Computed values

N2O adsorbed on Ru(0001), with a full layer of H in fcc hollows, coverage 0.99 per nm², intact
functional: r2SCAN+rVV10
Bader charge on the adsorbate (net, positive for electron loss): -0.02 e
change in work function on adsorption (ΔΦ): -0.06 eV

CH3N(C)CHC adsorbed on Ni(111)
functional: rev-vdW-DF2
Bader charge on the adsorbate (net): -0.65 e
change in work function due to adsorption of one adsorbate per 0.85 nm²: -1.28 eV
maximum harmonic vibrational wavenumber of the adsorbate: 3073 cm-1

adsorbed B2 on Si-terminated tetragonal MoSi2(112)
functional: rev-vdW-DF2
Bader charge on the adsorbate (net): -1.75 e
change in work function due to adsorption of one adsorbate per 1.24 nm²: 0.26 eV
maximum harmonic vibrational wavenumber of the adsorbate: 1135 cm-1

Mo(321) surface with adsorbed Mo((CH3)3CN)
functional: rev-vdW-DF2
Bader charge on the adsorbate (net): -0.66 e
change in work function due to adsorption of one adsorbate per 1.11 nm²: -0.56 eV
maximum harmonic vibrational wavenumber of the adsorbate: 3007 cm-1

CoCp(CO)2 adsorbed on bare CoSi2(111), ending in a Si-Co-Si trilayer, molecular adsorption, coverage 0.91 nm⁻²
functional: r2SCAN+rVV10
remark: partly dissociated, with a bond stretched by over 18%
Bader charge on the adsorbate (net, positive for electron loss): -0.18 e
change in work function on adsorption (ΔΦ): -1.16 eV

AlMe3 adsorbed on bare Rh(111), coverage 1.01 per nm², intact
functional: r2SCAN+rVV10
Bader charge on the adsorbate (net, positive for electron loss): 0.81 e
change in work function on adsorption (ΔΦ): -0.66 eV

atomic H adsorbed on α-cristobalite SiO2(101) with 4.9 NH2 per nm², 0.61/nm² coverage
functional: r2SCAN+rVV10
remark: the surface is metastable, as it has a lower form
Bader charge on the adsorbate (net, positive for electron loss): 0.17 e
shift in the local vacuum level above the surface upon adsorption: 1.33 eV
absolute value of the Hirshfeld magnetic moment on the adsorbate: 0.18 Bohr magnetons

atomic N adsorbed on fluorinated α-Al2O3(0001), with 15.3 bridging F per nm², 0.73/nm² coverage
functional: r2SCAN+rVV10
Bader charge on the adsorbate (net, positive for electron loss): 0.01 e
shift in the local vacuum level above the surface upon adsorption: 0.01 eV
absolute value of the Hirshfeld magnetic moment on the adsorbate: 2.95 Bohr magnetons

trisilylamine adsorbed on Si(100)-(2×1), with one Cl on each dimer atom, molecular adsorption, coverage 0.85 nm⁻²
functional: r2SCAN+rVV10
Bader charge on the adsorbate (net, positive for electron loss): 0.02 e
shift in the local vacuum level above the surface upon adsorption: 0.03 eV

Sn(NMe2)4 adsorbed on β-Si3N4(0001) with 6.0 F and 6.0 NH per nm², coverage 0.67 per nm², intact
functional: r2SCAN+rVV10
Bader charge on the adsorbate (net, positive for electron loss): 0.05 e
shift in the local vacuum level above the surface upon adsorption: -0.26 eV

SiCl4 on the bare rhenium (0001) surface, molecular adsorption, coverage 0.95 nm⁻²
functional: r2SCAN+rVV10
remark: at best metastable, as a reacted form is lower in r2SCAN+rVV10
Bader charge on the adsorbate (net, positive for electron loss): -0.05 e
change in work function on adsorption (ΔΦ): -0.95 eV

CCHO adsorbed on the Ir (211) facet
functional: rev-vdW-DF2
Bader charge on the adsorbate (net): -0.57 e
change in work function due to adsorption of one adsorbate per 1.09 nm²: -0.27 eV
maximum harmonic vibrational wavenumber of the adsorbate: 2969 cm-1

Me2NNH2 adsorbed on bare Cu(111), coverage 1.14 per nm², intact
functional: r2SCAN+rVV10
Bader charge on the adsorbate (net, positive for electron loss): 0.09 e
change in work function on adsorption (ΔΦ): -1.72 eV

adsorption structure of TaF5 on unterminated cubic TaN(100), distorted, molecular adsorption, coverage 0.65 nm⁻²
functional: r2SCAN+rVV10
remark: distant slab atoms move, so it may depend on the cell's size; the thin slab distorts; the surface is metastable, as it has a lower form
Bader charge on the adsorbate (net, positive for electron loss): -1.09 e
change in work function on adsorption (ΔΦ): 0.91 eV

cyclo[CH2CH2CHCHCH] adsorbed on Si-terminated PtSi(011) (axes b < a < c)
functional: rev-vdW-DF2
Bader charge on the adsorbate (net): -1.17 e
change in work function due to adsorption of one adsorbate per 1.58 nm²: -0.46 eV
maximum harmonic vibrational wavenumber of the adsorbate: 3019 cm-1

star-C4 adsorbed on Al/Co-terminated CoAl(110), star-C4: three bare carbon atoms around a fourth
functional: rev-vdW-DF2
remark: the program warned about an electronic state
Bader charge on the adsorbate (net): -2.77 e
change in work function due to adsorption of one adsorbate per 0.91 nm²: 0.11 eV
maximum harmonic vibrational wavenumber of the adsorbate: 1033 cm-1

OH adsorbed on the Si-terminated TaSi2(10-12) surface
functional: rev-vdW-DF2
Bader charge on the adsorbate (net): -0.79 e
change in work function due to adsorption of one adsorbate per 1.53 nm²: -0.32 eV
maximum harmonic vibrational wavenumber of the adsorbate: 3654 cm-1

Mo(C6H6)2 adsorbate on dimerized Si0.5Ge0.5(100), 2×1 reconstruction, every dimer atom carrying exactly one H, molecular adsorption, coverage 0.82 nm⁻²
functional: r2SCAN+rVV10
remark: the gap nearly closes, so it's sensitive to the cell and method; one random arrangement of the alloy
Bader charge on the adsorbate (net, positive for electron loss): 0.05 e
shift in the local vacuum level above the surface upon adsorption: -0.45 eV

Co(CH3N(CH2)CH2CH2N(CH3)CH3)Cl2 adsorbed on Co/Si-terminated CoSi(100)
functional: rev-vdW-DF2
Bader charge on the adsorbate (net): -1.34 e
change in work function due to adsorption of one adsorbate per 1.56 nm²: -0.69 eV
maximum harmonic vibrational wavenumber of the adsorbate: 3074 cm-1

CH adsorbed on the Si-terminated Mo3Si(110) surface
functional: rev-vdW-DF2
Bader charge on the adsorbate (net): -1.19 e
change in work function due to adsorption of one adsorbate per 1.35 nm²: -0.04 eV
maximum harmonic vibrational wavenumber of the adsorbate: 3043 cm-1

NH3 adsorbed on bare β-Ga2O3(010), coverage 0.73 per nm², intact
functional: r2SCAN+rVV10
remark: the surface is metastable, as it has a lower form
Bader charge on the adsorbate (net, positive for electron loss): 0.15 e
shift in the local vacuum level above the surface upon adsorption: -0.71 eV

SiOH adsorbed on W(110)
functional: rev-vdW-DF2
Bader charge on the adsorbate (net): -0.23 e
change in work function due to adsorption of one adsorbate per 1.14 nm²: -0.13 eV
maximum harmonic vibrational wavenumber of the adsorbate: 3700 cm-1

octafluorocyclobutane adsorbed on fluorinated monoclinic HfO2(-111), with 18.3 F per nm², molecular adsorption, coverage 0.76 nm⁻²
functional: r2SCAN+rVV10
remark: the surface is metastable, as it has a lower form
Bader charge on the adsorbate (net, positive for electron loss): 0.00 e
shift in the local vacuum level above the surface upon adsorption: -0.18 eV

adsorbed SiIN(C(CH3)(NCH(CH3)2))(CH(CH3)2) species on NiSi2(111) terminated at its Si layer
functional: rev-vdW-DF2
Bader charge on the adsorbate (net): -0.26 e
change in work function due to adsorption of one adsorbate per 1.54 nm²: -1.10 eV
maximum harmonic vibrational wavenumber of the adsorbate: 3098 cm-1

atomic O adsorbed on a free monolayer of WS2, 0.72/nm² coverage
functional: r2SCAN+rVV10
Bader charge on the adsorbate (net, positive for electron loss): -1.24 e
shift in the local vacuum level above the surface upon adsorption: 0.30 eV
absolute value of the Hirshfeld magnetic moment on the adsorbate: 0.00 Bohr magnetons

Ir(CH2CHCH2) adsorbed on Al/Ir-terminated IrAl(110)
functional: rev-vdW-DF2
Bader charge on the adsorbate (net): -0.75 e
change in work function due to adsorption of one adsorbate per 1.02 nm²: -0.66 eV
maximum harmonic vibrational wavenumber of the adsorbate: 3106 cm-1

atomic O adsorbed on bare tetragonal W2N(001), of the β-Mo2N type, 0.68/nm² coverage
functional: r2SCAN+rVV10
remark: the surface is metastable, as it has a lower form
Bader charge on the adsorbate (net, positive for electron loss): -0.91 e
change in work function on adsorption (ΔΦ): 0.25 eV
absolute value of the Hirshfeld magnetic moment on the adsorbate: 0.00 Bohr magnetons

adsorbed CH3N(C)CH2CH2N(CH3)CH3 on Al/Ni-terminated NiAl(110)
functional: rev-vdW-DF2
Bader charge on the adsorbate (net): -0.96 e
change in work function due to adsorption of one adsorbate per 0.94 nm²: -1.74 eV
maximum harmonic vibrational wavenumber of the adsorbate: 3026 cm-1

AlCl3 on bare tetragonal rutile GeO2(110), molecular adsorption, coverage 0.93 nm⁻²
functional: r2SCAN+rVV10
Bader charge on the adsorbate (net, positive for electron loss): 0.41 e
shift in the local vacuum level above the surface upon adsorption: 0.39 eV

NO on H-terminated 4H-SiC(0001), all top-layer Si dangling bonds capped by H, molecular adsorption, coverage 1.02 nm⁻²
functional: r2SCAN+rVV10
remark: at best metastable, as a reacted form is lower in r2SCAN+rVV10
Bader charge on the adsorbate (net, positive for electron loss): -0.01 e
shift in the local vacuum level above the surface upon adsorption: -0.01 eV
absolute value of the Hirshfeld magnetic moment on the adsorbate: 0.99 Bohr magnetons

atomic H adsorbed on Si-terminated NbSi2(10-12)
functional: rev-vdW-DF2
Bader charge on the adsorbate (net): -0.59 e
change in work function due to adsorption of one adsorbate per 1.53 nm²: -0.07 eV
maximum harmonic vibrational wavenumber of the adsorbate: 1453 cm-1

octafluorocyclobutane adsorbed on TiN(111), with a full layer of O in the places of the next N, molecular adsorption, coverage 1.08 nm⁻²
functional: r2SCAN+rVV10
remark: an idealized termination
Bader charge on the adsorbate (net, positive for electron loss): -0.02 e
change in work function on adsorption (ΔΦ): -0.03 eV